Au3GeTe4 (space group I-42m) | r2SCAN+rVV10 | net magnetic moment: 0.0 μB/atom
Th2YC6 (space group C2/c) | GGA-PBEsol | net magnetic moment: 0.0 μB/atom
Zn2Pd5Ni (space group Pmmm) | r²SCAN (remark: the magnetic order is undecided) | net magnetic moment: 0.2 μB/atom
AuMn4B4 (space group Immm) | GGA-PBEsol | net magnetic moment: 0.0 μB/atom
orthorhombic MnHoO3 | r2SCAN+U (remark: 4f moments left out) | net magnetic moment: 0.8 μB/atom
Sn2CoFe (space group P2/m) | r²SCAN | net magnetic moment: 0.0 μB/atom
GaRbH3 (space group P-62m) | r²SCAN | net magnetic moment: 0.0 μB/atom
RuSiAsP (space group Pmc2_1) | r²SCAN | net magnetic moment: 0.0 μB/atom
W3Te3Se (space group R-3) | r2SCAN+rVV10 | net magnetic moment: 0.0 μB/atom
Cu7VP4 (space group P-43m) | r²SCAN | net magnetic moment: 0.0 μB/atom
AlAu3La2 (space group Pmm2) | r²SCAN | net magnetic moment: 0.0 μB/atom
BaAl2Si2O8 (space group C2/c) | GGA-PBEsol | net magnetic moment: 0.0 μB/atom